1. La2TeSO2 (Aem2, orthorhombic): GGA-PBE energy of mixing from LaSO and LaTeO in the Cmce structure -1.606 meV/atom